Calculated properties

According to r²SCAN on HSE06 geometries, the Hf_Zr-N_O associate in monoclinic ZrO2 (P2_1/c) (charge 0, spin 1/2, on the O site with 3 Zr at a mean 2.09 Å, about C1 symmetry, nucleus: O with 3 Zr at 2.17 to 2.27 Å and 1 Hf at 2.24 Å, 2.96 Å from the atom with the most spin) (remark: this charge is never the stable one; in a test radical the isotropic part was over 25% off the all-electron value) has an isotropic ¹⁷O hyperfine coupling a of -5.86 MHz and an axial ¹⁷O hyperfine coupling b (A∥ = a + 2b) of -2.70 MHz.
At the PBEsol on HSE06 geometries level, the Ba_Hf-Ba_Hf associate in monoclinic HfO2 (charge -1, spin 1/2, about C1 symmetry, nucleus: O with 1 O at 2.01 Å, 2 Hf at 2.01 to 2.32 Å and 2 Ba at 2.45 to 2.57 Å, part of the defect and with the most spin) (remark: this charge is never the stable one) shows an isotropic ¹⁷O hyperfine coupling a of -49.4 MHz, an axial ¹⁷O hyperfine coupling b (A∥ = a + 2b) of -77.0 MHz, a quadrupole coupling eQVzz/h of ¹⁷O of -7.02 MHz and a net spin on the atom (in its Voronoi cell) of 0.485 electrons.